Computed values

tetragonal Ti6Nb4CoPd (space group I4/mmm, No. 139), (110) in-plane biaxial strain of +0.5% by GGA-PBEsol -> DOS within ~0.4 eV of E_F 1.260 states/eV per atom, E_strained − E_unstrained 0.227 meV atom⁻¹, average in-plane stress (tensile positive) 0.543 GPa